Simulation summary

Formula  Case  Theory  Remark  Result
amorphous gallium zinc oxide with an atomic Ga:Zn ratio of 1:5  O atom (of a hydroxyl; neighbours Zn at 1.98 Å (which has 4 O), Zn at 2.02 Å (4 O), Zn at 2.03 Å (4 O); H at 1.008 Å; 1.01 Å from the defect) at interstitial H (charge +1; as a hydroxyl; nearest metals Zn at 2.4 Å, Zn at 2.5 Å, Zn at 2.5 Å, Zn at 2.6 Å and Zn at 2.6 Å)  HSE06 on r2SCAN geometries  such values missed their lab check; a learned potential made the glass  quadrupole coupling C_Q of ¹⁷O -4.09 MHz; field-gradient asymmetry η 0.76
non-crystalline In–Ga–Zn oxide with [In]:[Ga]:[Zn] = 3:1:1  O atom (bonded to 4 In; 3.14 Å from the defect) at an O vacancy (charge 0; the missing O was bonded to 1 In and 2 Ga; nearest metals In at 1.5 Å, Ga at 1.6 Å, Ga at 2.4 Å, Zn at 2.7 Å and In at 3.4 Å)  HSE06 on r2SCAN geometries  such values missed their lab check; a learned potential made the glass  quadrupole coupling C_Q of ¹⁷O 1.55 MHz
non-crystalline In–Ga–Zn oxide with [In]:[Ga]:[Zn] = 3:2:1  O atom (bonded to 3 In and 1 Zn at 2.02 to 2.34 Å), defect-free, melt-quenched sample 6  r2SCAN with semicore states  such values missed their lab check; a learned potential made the glass  quadrupole coupling C_Q of ¹⁷O 2.91 MHz
amorphous gallium zinc oxide with an atomic Ga:Zn ratio of 2:1  O atom (bonded to 2 Ga and 1 Zn at 1.82 to 1.95 Å), defect-free, melt-quenched sample 6  r2SCAN with semicore states  such values missed their lab check; a learned potential made the glass  quadrupole coupling C_Q of ¹⁷O 4.86 MHz
amorphous Ga-Zn oxide (Ga:Zn = 5:1)  O atom (bonded to 3 Ga; 3.79 Å from the defect) at interstitial H (charge -1; as a hydroxyl; nearest metals Zn at 2.3 Å, Ga at 2.3 Å, Ga at 2.4 Å, Ga at 2.7 Å and Ga at 3.0 Å)  LAK on r2SCAN geometries  such values missed their lab check; a learned potential made the glass; metals trap two of the electrons; includes a lasting rearrangement of the glass  quadrupole coupling C_Q of ¹⁷O 3.84 MHz
amorphous indium zinc oxide with an atomic In:Zn ratio of 5:1  O atom (bonded to 3 In at 2.07 to 2.08 Å), defect-free, melt-quenched sample 6  LAK on r2SCAN geometries  such values missed their lab check; a learned potential made the glass  quadrupole coupling C_Q of ¹⁷O 5.22 MHz
amorphous gallium zinc oxide with an atomic Ga:Zn ratio of 1:2  O atom (bonded to 4 Zn; 3.34 Å from the defect) at interstitial H (charge +1; as a hydroxyl; nearest metals Zn at 2.3 Å, Zn at 2.4 Å, Ga at 2.6 Å, Zn at 2.7 Å and Zn at 3.1 Å)  LAK on r2SCAN geometries  such values missed their lab check; a learned potential made the glass; includes a lasting rearrangement of the glass; the sign means little, as η is near 1  quadrupole coupling C_Q of ¹⁷O -1.58 MHz
glassy In₂O₃  O atom (bonded to 3 In; 2.75 Å from the defect) at an O vacancy with one H 3.3 Å away (charge -1; as H on metal; the missing O was bonded to 3 In; the metals nearest to the vacant site are In at 1.4 Å, In at 1.9 Å, In at 2.3 Å, In at 3.1 Å and In at 3.8 Å)  HSE06 on r2SCAN geometries  such values missed their lab check; a learned potential made the glass; metals trap two of the electrons, and in HSE06 such forms are almost never as stable as charge +1  quadrupole coupling C_Q of ¹⁷O 4.47 MHz
amorphous In-Zn oxide (In:Zn = 1:3)  O atom (bonded to 1 In and 3 Zn; 2.48 Å from the defect) at interstitial H (charge -1; as H on metal; nearest metals Zn at 1.6 Å, Zn at 1.7 Å, Zn at 2.7 Å, In at 2.9 Å and Zn at 3.2 Å)  r2SCAN meta-GGA  such values missed their lab check; a learned potential made the glass; usually not the lowest form at this charge; includes a lasting rearrangement of the glass  quadrupole coupling C_Q of ¹⁷O -1.37 MHz; field-gradient asymmetry η 0.89
amorphous indium zinc oxide with an atomic In:Zn ratio of 1:1  O atom (bonded to 2 In and 2 Zn at 1.96 to 2.26 Å), defect-free, melt-quenched sample 6  r2SCAN with semicore states  such values missed their lab check; a learned potential made the glass  quadrupole coupling C_Q of ¹⁷O -1.43 MHz
amorphous In-Ga oxide (In:Ga = 1:2)  O atom (bonded to 1 In and 2 Ga; 3.49 Å from the defect) at an O vacancy holding one H (charge -1; as H on metal; the missing O was bonded to 1 In and 2 Ga; nearest metals Ga at 1.6 Å, In at 1.7 Å, Ga at 2.1 Å, Ga at 3.2 Å and Ga at 3.8 Å)  r2SCAN meta-GGA  such values missed their lab check; a learned potential made the glass; metals trap two of the electrons, and in HSE06 such forms are almost never as stable as charge +1  quadrupole coupling C_Q of ¹⁷O 5.22 MHz; field-gradient asymmetry η 0.15
amorphous indium zinc oxide with an atomic In:Zn ratio of 1:2  O atom (bonded to 4 Zn; 3.43 Å from the defect) at an O vacancy (charge +2; the missing O was bonded to 1 In and 3 Zn; nearest metals Zn at 1.9 Å, Zn at 2.3 Å, In at 2.3 Å, Zn at 2.6 Å and Zn at 2.9 Å)  HSE06 on r2SCAN geometries  such values missed their lab check; a learned potential made the glass  quadrupole coupling C_Q of ¹⁷O -2.39 MHz
non-crystalline In–Ga–Zn oxide with [In]:[Ga]:[Zn] = 1:3:2  O atom (bonded to 2 Ga and 1 Zn at 1.82 to 1.96 Å), defect-free, melt-quenched sample 8  LAK on r2SCAN geometries  such values missed their lab check; a learned potential made the glass  quadrupole coupling C_Q of ¹⁷O 4.95 MHz
non-crystalline In–Ga–Zn oxide with [In]:[Ga]:[Zn] = 1:2:1  O atom (bonded to 3 Ga; 3.35 Å from the defect) at interstitial H (charge -1; as a hydroxyl; nearest metals Zn at 2.3 Å, Zn at 2.4 Å, Ga at 2.6 Å, Zn at 2.8 Å and Ga at 3.1 Å)  r2SCAN meta-GGA  such values missed their lab check; a learned potential made the glass; metals trap two of the electrons, and in HSE06 such forms are almost never as stable as charge +1  quadrupole coupling C_Q of ¹⁷O 5.77 MHz; field-gradient asymmetry η 0.69
non-crystalline In–Ga–Zn oxide with [In]:[Ga]:[Zn] = 1:1:2  O atom (bonded to 1 In and 2 Ga; 3.03 Å from the defect) at an O vacancy holding one H (charge +1; as H on metal; the missing O was bonded to 2 Ga and 1 Zn; nearest metals Ga at 1.7 Å, Zn at 2.1 Å, Ga at 2.4 Å, Zn at 3.5 Å and Zn at 3.6 Å)  LAK on r2SCAN geometries  such values missed their lab check; a learned potential made the glass  quadrupole coupling C_Q of ¹⁷O 4.71 MHz
non-crystalline In–Ga–Zn oxide with [In]:[Ga]:[Zn] = 1:1:4  O atom (bonded to 2 In, 1 Ga and 1 Zn; 3.40 Å from the defect) at interstitial H (charge +1; as a hydroxyl; nearest metals Zn at 2.4 Å, In at 2.5 Å, Zn at 2.5 Å, In at 2.6 Å and Zn at 2.7 Å)  HSE06 on r2SCAN geometries  such values missed their lab check; a learned potential made the glass; includes a lasting rearrangement of the glass; the sign means little, as η is near 1  quadrupole coupling C_Q of ¹⁷O -1.39 MHz
non-crystalline In–Ga–Zn oxide with [In]:[Ga]:[Zn] = 2:1:3  O atom (bonded to 4 In; 3.93 Å from the defect) at interstitial H (charge -1; as a hydroxyl; nearest metals Zn at 2.3 Å, In at 2.5 Å, Zn at 2.6 Å, In at 2.8 Å and In at 2.8 Å)  LAK on r2SCAN geometries  such values missed their lab check; a learned potential made the glass; it may ionize in a larger cell; metals trap two of the electrons, and in HSE06 such forms are almost never as stable as charge +1; the sign means little, as η is near 1  quadrupole coupling C_Q of ¹⁷O -1.75 MHz
non-crystalline In–Ga–Zn oxide with [In]:[Ga]:[Zn] = 1:4:1  O atom (bonded to 1 Ga and 2 Zn at 1.82 to 2.03 Å), defect-free, melt-quenched sample 5  r2SCAN with semicore states  such values missed their lab check; a learned potential made the glass  quadrupole coupling C_Q of ¹⁷O 4.66 MHz
non-crystalline In–Ga–Zn oxide with [In]:[Ga]:[Zn] = 2:3:1  O atom (bonded to 1 In and 2 Ga; 2.98 Å from the defect) at interstitial H (charge +1; as a hydroxyl; nearest metals Ga at 2.6 Å, Zn at 2.6 Å, In at 2.7 Å, In at 2.7 Å and In at 2.7 Å)  r2SCAN meta-GGA  such values missed their lab check; a learned potential made the glass; the structure isn't a minimum in HSE06; includes a lasting rearrangement of the glass  quadrupole coupling C_Q of ¹⁷O 5.35 MHz; field-gradient asymmetry η 0.44
non-crystalline In–Ga–Zn oxide with [In]:[Ga]:[Zn] = 5:1:6  O atom (bonded to 1 In, 1 Ga and 1 Zn; 2.91 Å from the defect) at an O vacancy holding one H (charge -1; as H on metal; the missing O was bonded to 4 Zn; nearest metals Zn at 1.8 Å, Zn at 1.9 Å, Zn at 2.1 Å, Zn at 2.1 Å and Ga at 3.5 Å)  HSE06 on r2SCAN geometries  such values missed their lab check; a learned potential made the glass; it may ionize in a larger cell; metals trap two of the electrons, and in HSE06 such forms are almost never as stable as charge +1  quadrupole coupling C_Q of ¹⁷O 5.78 MHz
non-crystalline In–Ga–Zn oxide with [In]:[Ga]:[Zn] = 2:1:2  O atom (bonded to 3 In and 1 Ga; 3.67 Å from the defect) at an O vacancy with one H 2.1 Å away (charge -1; as H on metal; the missing O was bonded to 3 In and 1 Zn; the metals nearest to the vacant site are Zn at 1.7 Å, In at 1.7 Å, In at 2.1 Å, In at 2.6 Å and Zn at 3.6 Å)  HSE06 on r2SCAN geometries  such values missed their lab check; a learned potential made the glass; it may ionize in a larger cell; metals trap two of the electrons, and in HSE06 such forms are almost never as stable as charge +1  quadrupole coupling C_Q of ¹⁷O -2.05 MHz
amorphous indium gallium oxide with an atomic In:Ga ratio of 2:1  O atom (bonded to 2 In and 1 Ga at 1.79 to 2.17 Å), defect-free, melt-quenched sample 5  LAK on r2SCAN geometries  such values missed their lab check; a learned potential made the glass  quadrupole coupling C_Q of ¹⁷O 4.59 MHz
amorphous indium zinc oxide with an atomic In:Zn ratio of 2:1  O atom (bonded to 2 In and 2 Zn; 2.76 Å from the defect) at interstitial H (charge -1; as H on metal; nearest metals Zn at 1.7 Å, In at 2.0 Å, Zn at 2.5 Å, In at 3.1 Å and In at 3.3 Å)  LAK on r2SCAN geometries  such values missed their lab check; a learned potential made the glass; usually not the lowest form at this charge; includes a lasting rearrangement of the glass  quadrupole coupling C_Q of ¹⁷O -1.87 MHz
amorphous indium gallium oxide with an atomic In:Ga ratio of 1:5  O atom (bonded to 2 Ga; 3.95 Å from the defect) at interstitial H (charge -1; as a hydroxyl; nearest metals Ga at 2.4 Å, Ga at 2.5 Å, Ga at 2.5 Å, Ga at 2.7 Å and Ga at 2.8 Å)  LAK on r2SCAN geometries  such values missed their lab check; a learned potential made the glass; metals trap two of the electrons, and in HSE06 such forms are almost never as stable as charge +1  quadrupole coupling C_Q of ¹⁷O -5.82 MHz